Formula	Functional	Remark	Dissociation energy at 0 K [eV]
the gas-phase dissociation IrHCl2⁻ → IrHCl⁻ + Cl	ωB97M-V//ωB97X-D3(BJ)	not checked against measurements	3.98
unimolecular decomposition CH₂F⁻ → F⁻ + CH₂ in vacuum	ωB97M-V//ωB97X-D3(BJ)	not checked against measurements	2.05
bond cleavage in gaseous SbH₂⁻ yielding SbH⁻ and a neutral H atom	ωB97M-V//ωB97X-D3(BJ)	not checked against measurements	2.69
the gas-phase dissociation Ru(OH)4⁺ → Ru(OH)3⁺ + OH	ωB97M-V//ωB97X-D3(BJ)	not checked against measurements	2.57